With r2SCAN ΔSCF on r2SCAN+rVV10 geometries, we obtain for a surface Zr atom (bonded to 6 O, and to C of the adsorbate; 1.6 Å below the adsorbate-free surface's top heavy atom) beside the adsorbed product of the step OH* + aniline → NHPh* + H2O on hydroxylated monoclinic ZrO2(-111) surface (4.5 bridging OH/nm²) (coverage = 0.75/nm2) (remark: its lab check passed, but had no case like this; the product may have lower forms; less sure for a transition metal in a compound) a ΔBE(Zr 3d5/2) vs. the substrate peak of -0.34 eV, an initial-state Zr 3d5/2 chemical shift referenced to the substrate signal of -0.37 eV and a Zr 3d5/2 final-state shift vs. the substrate line of 0.03 eV.

Calculations on a Zr atom (bonded to 3 N and C, and to 3 O of the surface) of intact adsorbed ZrCp(NMe2)3 on bare, unpassivated (0001) surface of the α polymorph of Al2O3 (coverage = 0.73/nm2) with r2SCAN ΔSCF on r2SCAN+rVV10 geometries (remark: not checked against measurements; partly dissociated, with a bond stretched by over 18%; at best metastable, as a reacted form is lower; less sure for a transition metal in a compound) yield a core-level Zr 3d5/2 binding-energy shift (relative to Zr bonded to 3 N and 5 C in gaseous ZrCp(NMe2)3) of 1.32 eV, an initial-state part of the Zr 3d5/2 shift (relative to Zr bonded to 3 N and 5 C in gaseous ZrCp(NMe2)3) of 2.24 eV and a final-state (screening) part of the Zr 3d5/2 shift (relative to Zr bonded to 3 N and 5 C in gaseous ZrCp(NMe2)3) of -0.92 eV.

Calculations on a Zr atom (bonded to 3 N and 5 C, and to O of the surface) of intact adsorbed ZrCp(NMe2)3 on clean amorphous InGaZnO4 (coverage = 0.86/nm2) with HSE06 ΔSCF on r2SCAN+rVV10 geometries (remark: not checked against measurements; one small patch, and a learned potential made the glass; at best metastable, as a reacted form is lower; less sure for a transition metal in a compound) yield a core-level Zr 3d5/2 binding-energy shift (relative to Zr bonded to 3 N and 5 C in gaseous ZrCp(NMe2)3) of 1.44 eV.

With r2SCAN ΔSCF on r2SCAN+rVV10 geometries, we obtain for a Zr atom (in C6H18N3Zr; bonded to 3 N, and to 2 N of the surface) of the adsorbed product of the step N-H* + Zr(NMe2)4 → N-Zr(NMe2)3* + HNMe2 on (0001) face of beta-Si3N4 bearing 6.0 NH2 and 6.0 NH species per square nanometre (coverage = 0.67/nm2) (remark: not checked against measurements; the product may have lower forms; less sure for a transition metal in a compound) a core-level Zr 3d5/2 binding-energy shift (relative to Zr bonded to 4 N in gaseous Zr(NMe2)4) of -1.04 eV, an initial-state part of the Zr 3d5/2 shift (relative to Zr bonded to 4 N in gaseous Zr(NMe2)4) of -0.14 eV and a final-state (screening) part of the Zr 3d5/2 shift (relative to Zr bonded to 4 N in gaseous Zr(NMe2)4) of -0.90 eV.

With HSE06 ΔSCF on r2SCAN+rVV10 geometries, we obtain for a Zr atom (in C7H11NZr; bonded to N and 5 C, and to 2 O of the surface) of the adsorbed product of the step O-H* + O-Zr(C5H5)(NMe2)2* → (O)2Zr(C5H5)(NMe2)* + HNMe2 (earlier: ZrCp(NMe2)3 binds at O-H and loses NMe2 as HNMe2) on a-SiO2 (4.1 OH/nm²) (coverage = 0.69/nm2) (remark: not checked against measurements; one small patch, and a learned potential made the glass; the surface is metastable, as it has a lower form; the product may have lower forms; less sure for a transition metal in a compound) a core-level Zr 3d5/2 binding-energy shift (relative to Zr bonded to 3 N and 5 C in gaseous ZrCp(NMe2)3) of 2.11 eV.

With RPBE ΔSCF on r2SCAN+rVV10 geometries, we obtain for a Zr atom (in C11H24N3Zr, which has no bond to the surface; bonded to 3 N and 5 C) of reacted ZrCp(NMe2)3 (turned into C11H24N3Zr (with H from the slab, with no bond to the surface)) on Ru(0001), with a full layer of H in fcc hollows (coverage 0.99 per nm²) (remark: not checked against measurements; other products may be lower; a charge-transfer final state, so the main line may lie higher; less sure for a transition metal in a compound) a core-level Zr 3d5/2 binding-energy shift (relative to Zr bonded to 3 N and 5 C in gaseous ZrCp(NMe2)3, after adding the adsorbate-free surface's work function) of 0.67 eV.

With r2SCAN ΔSCF on r2SCAN+rVV10 geometries, we obtain for a Zr atom (bonded to 4 N, and to O of the surface) of intact adsorbed Zr(NMe2)4 on a-HfO2 (6.7 OH/nm²) (coverage = 0.84/nm2) (remark: not checked against measurements; one small patch, and a learned potential made the glass; at best metastable, as a reacted form is lower; a bond of the surface opens; less sure for a transition metal in a compound) a core-level Zr 3d5/2 binding-energy shift (relative to Zr bonded to 4 N in gaseous Zr(NMe2)4) of -0.04 eV, an initial-state part of the Zr 3d5/2 shift (relative to Zr bonded to 4 N in gaseous Zr(NMe2)4) of 0.75 eV and a final-state (screening) part of the Zr 3d5/2 shift (relative to Zr bonded to 4 N in gaseous Zr(NMe2)4) of -0.79 eV.

With HSE06 ΔSCF on r2SCAN+rVV10 geometries, we obtain for a Zr atom (bonded to 4 Cl, and to 3 N of the surface) of intact adsorbed ZrCl4 on (3NH2 + NH3)/AlN(0001) with one adsorbate on each top-layer Al (coverage = 1.00/nm2) (remark: not checked against measurements; the slab has an unscreened polarization field; less sure for a transition metal in a compound) a Zr 3d5/2 chemical shift referenced to the zirconium atom bonded to 4 Cl in the free ZrCl4 molecule of -3.94 eV.